At the r2SCAN level, S on C's site next to a vacancy of C in 4H-SiC (space group P63mc) (4H polytype, charge +2, on the C site with 4 Si at 1.89 Å and the C site with 4 Si at 1.88 to 1.90 Å) shows a Bader effective charge of an individual Si atom at a distance of 1.4 Å from the defect center of 1.57 e, a mean Bader charge on the 2 Si atoms in the lower-valued of 2 groups at 2.4 Å from the defect centre of 2.05 e, a Bader charge on a single Si atom at 2.4 Å from the defect centre, the higher of 2 distinct values there of 2.73 e, a C Bader charge (mean of 2 atoms, 2.7 Å from defect centre) of -2.70 e, a C Bader charge (mean of 2 atoms, 2.8 Å from defect centre) of -2.73 e and a Bader effective charge of an individual Si atom at a distance of 3.2 Å from the defect center of 2.21 e.